Computed values

* HfTiAu2 (space group P4mm): hybrid DFT (HSE06) lowest q = 0 optical phonon frequency ν_opt (minus sign if imaginary) 101.0 cm⁻¹
* Ca2RhAgGa (space group Imm2): DFT (PBEsol) lowest q = 0 optical phonon frequency ν_opt (minus sign if imaginary) 86.97 cm⁻¹